Simulation summary

YbBi2O4I (P4/mmm, tetragonal), neutral I-on-Bi antisite defect, 32-atom simulation cell, with respect to the elemental phases | DFT (PBEsol) | defect formation energy 2.6 eV
Cs2CdNiF6 (Fm-3m, cubic), neutral native F interstitial, 30-atom simulation cell, with respect to the elemental phases | r²SCAN+rVV10 (remark: not the ground state) | defect formation energy 0.9 eV
ScZnRhO4 (Imma, orthorhombic), neutral Zn-on-Sc antisite defect, 28-atom simulation cell, with respect to the elemental phases | DFT-LDA (remark: doubtful: it includes the strain energy of another functional's geometry) | defect formation energy 6.1 eV
Nb3CN2 (Cmc21, orthorhombic), neutral Nb vacancy (next to 1 C and 5 N), 24-atom simulation cell, with respect to the elemental phases | optB88-vdW (remark: doubtful: it includes the strain energy of another functional's geometry) | defect formation energy 2.9 eV
Al7P2As3Sb2 (R3m), neutral P-on-Sb antisite (site 2 of 2), 56-atom cell, from the pure elements | HSE06 hybrid DFT (remark: doubtful: it includes the strain energy of another functional's geometry) | defect formation energy -1.1 eV
HfCrRuAl (F-43m, cubic), neutral Al vacancy, 32-atom simulation cell, with respect to the elemental phases | PET-OMat-S (machine-learned potential) | defect formation energy 3.9 eV
HfSnS2Te2 (P-3m1, trigonal), neutral Sn vacancy, 24-atom simulation cell, with respect to the elemental phases | optB88-vdW (remark: doubtful: it includes the strain energy of another functional's geometry) | defect formation energy 3.4 eV
YCo2Zn (R3m, rhombohedral), neutral native Zn interstitial, 32-atom simulation cell, with respect to the elemental phases | SOGGA (remark: doubtful: it includes the strain energy of another functional's geometry) | defect formation energy 0.2 eV
Hf2Nb4CN5 (P3m1, trigonal), neutral Hf vacancy (next to 3 C and 3 N), 48-atom simulation cell, with respect to the elemental phases | PET-OMAD-S (machine-learned potential) | defect formation energy 4.9 eV
InGa5Sb6 (R3, rhombohedral), neutral Ga vacancy (site 2 of 3), 24-atom simulation cell, with respect to the elemental phases | PET-OMat-S (machine-learned potential) | defect formation energy 1.9 eV
TiMo3Se5Te3 (P1, triclinic), neutral native Se interstitial, 24-atom simulation cell, with respect to the elemental phases | SevenNet-0 (machine-learned potential) (remark: doubtful: it includes the strain energy of another functional's geometry) | defect formation energy 2.0 eV
Sn2GeSi (P-6m2, hexagonal), neutral Sn vacancy (next to 3 Ge and 1 Sn), 32-atom simulation cell, with respect to the elemental phases | r2SCAN meta-GGA | defect formation energy 2.7 eV
Fe3Si (P4/mmm), neutral Fe vacancy (next to 4 Fe and 4 Si), 32-atom cell, Fe-rich | optPBE-vdW (remark: doubtful: it includes the strain energy of another functional's geometry) | defect formation energy 0.8 eV
La2Pd5Zn2 (P4/mmm, tetragonal), neutral La vacancy (16-fold site), 36-atom simulation cell, with respect to the elemental phases | r²SCAN+SOC (remark: doubtful: it includes the strain energy of another functional's geometry) | defect formation energy 3.6 eV
In7AlSb8 (Amm2, orthorhombic), neutral In vacancy (site 2 of 4), 32-atom simulation cell, with respect to the elemental phases | r²SCAN+D3(BJ) | defect formation energy 2.6 eV
elpasolite Cs2NaSbCl6, neutral native Na interstitial, 30-atom simulation cell, with respect to the elemental phases | DFT (PBEsol) | defect formation energy 0.0 eV
Y3PtPd2In3 (P31m, trigonal), neutral Y vacancy, 27-atom simulation cell, with respect to the elemental phases | r2SCAN meta-GGA | defect formation energy 3.3 eV
ScNiAl (P31m, trigonal), neutral Ni vacancy (9-fold site), 27-atom simulation cell, with respect to the elemental phases | r2SCAN meta-GGA | defect formation energy 1.5 eV
Sc4SnC2Se (P-6m2, hexagonal), neutral Sn-on-Se antisite defect, 32-atom simulation cell, with respect to the elemental phases | DFT (PBEsol) | defect formation energy 3.5 eV
PtPd2Al (Fmmm), neutral Al-on-Pd antisite (12-fold site), 32-atom cell, from the pure elements | OFR2 (remark: doubtful: it includes the strain energy of another functional's geometry) | defect formation energy -1.2 eV
Rh2NiAl (P4/mmm), neutral N interstitial, 32-atom cell, from the pure elements | HSE06 hybrid DFT (remark: doubtful: it includes the strain energy of another functional's geometry) | defect formation energy 1.6 eV
K2N2O5 (P1, triclinic), neutral O vacancy (site 5 of 5), 54-atom simulation cell, with respect to the elemental phases | SCAN+rVV10 (remark: doubtful: it includes the strain energy of another functional's geometry) | defect formation energy 2.6 eV
HfZrPd4In2 (P-6m2, hexagonal), neutral native Zr interstitial, 32-atom simulation cell, with respect to the elemental phases | DFT (PBEsol) | defect formation energy 0.6 eV
Cd4SSe2Te (R3m, rhombohedral), neutral S-on-Se antisite defect (site 1 of 2), 32-atom simulation cell, with respect to the elemental phases | r2SCAN meta-GGA | defect formation energy 0.0 eV
SnSi9 (I-4, tetragonal), neutral Si-on-Sn antisite defect, supercell of 40 atoms, under tin-rich conditions | DFT (PBEsol) | defect formation energy -0.3 eV
Ca2Pd4Ga3Sb (P-4m2, tetragonal), neutral Ga vacancy (4-fold site), 30-atom simulation cell, with respect to the elemental phases | r²SCAN+SOC (remark: doubtful: it includes the strain energy of another functional's geometry) | defect formation energy 0.7 eV
PtCu8 (I4/mmm, tetragonal), neutral interstitial N atom, 27-atom simulation cell, with respect to the elemental phases | BEEF-vdW (remark: doubtful: it includes the strain energy of another functional's geometry) | defect formation energy 3.0 eV
Au4InP10 (R3m), neutral Au vacancy (3-fold site), 30-atom cell, from the pure elements | HSE06 hybrid DFT (remark: doubtful: it includes the strain energy of another functional's geometry) | defect formation energy 1.7 eV
NaBa2Ta3O9 (P-3m1), neutral Ta vacancy (site 1 of 2), 30-atom cell, from the pure elements | DFT (PBEsol) | defect formation energy 5.7 eV
La3Rh9B2Ge (P-3m1, trigonal), neutral Rh vacancy (10-fold site), 30-atom simulation cell, with respect to the elemental phases | r2SCAN meta-GGA | defect formation energy 0.2 eV
BaSr2Zn (C2/m, monoclinic), neutral interstitial O atom, 32-atom simulation cell, with respect to the elemental phases | DFT (PBEsol) | defect formation energy -5.1 eV
CoNi3Si8 (Fmmm, orthorhombic), neutral Si-on-Ni antisite defect (site 1 of 2), 24-atom simulation cell, with respect to the elemental phases | PET-OMat-S (machine-learned potential) | defect formation energy 3.6 eV